Simulation summary

Formula & Space group & Method & Result \\
\hline
Cr2Pd3Pt3 & Pmmm & r2SCAN & stiffness coefficient c$_{44}$ 92.8 GPa; stiffness coefficient c$_{55}$ 93.7 GPa; stiffness coefficient c$_{66}$ 99.6 GPa \\
CsPbPdF$_{6}$ & Imma & r2SCAN & volume per atom 18.8 A^3/atom \\